According to DFT (r2SCAN), the (11-21) face of InIrTh (#189) (remark: on the ThIr side of (11−21), nearest to Ir and Th) has an E_ads(dissociated CH4, adjacent fragments, r2SCAN) of 0.29 eV. According to DFT (r2SCAN), the (001) face of Zr2MgO5 (#15) has a specific surface energy of 1.16 J/m^2. At the RPBE level, the (10-10) face of CoRe3 (#194) shows a RPBE molecular adsorption energy of N2 of -0.56 eV. At the DFT (r2SCAN) level, K2NaSrCaY3Mn4O16 (P-1) shows an incompressibility of 120 GPa.